Q: What does PBEsol give for Hf5Al2C3 (R-3m)?
A: The density of electronic states g(E) within roughly 0.4 eV on either side of the Fermi level is 0.287 states/eV per atom.

Task: estimate the PBEsol result for the (0 1 0) surface of RhPtO4 (Cmmm) (t_film = 12.8 Å).
Answer: γ_surf 1.1 J/m^2

Q: What does PBE give for the (1 1 0) surface of CsKSnCl6 (F-43m) (t_film = 11.1 Å)?
A: The electron affinity χ is 4.6 eV.

Task: estimate the PBE+D3 result for lithium incorporated on the magnesium sublattice (Li_Mg) (7-fold site) in α-Mg3Sb2 (site fraction 1/18) (remark: doubtful: it includes the strain energy of another functional's geometry).
Answer: substitution energy -0.1 eV

Q: What does PBEsol give for GeSi9 (I-4m2)?
A: The bulk modulus B is 91 GPa.

Task: estimate the PBEsol result for the (0 1 0) surface of MnFe2Co2 (Imm2) (t_film = 6.9 Å) (remark: doubtful).
Answer: γ_surf 3.2 J/m^2

Q: What does PET-OMAD-S (machine-learned potential) give for Hf5Zr2NbN8 (Pm)?
A: The bulk modulus B is 260 GPa.

Q: What does PBE give for the (11-20) surface of CuGaSSe (P3m1) (7.9 Å film)?
A: The electron affinity χ is 4.5 eV.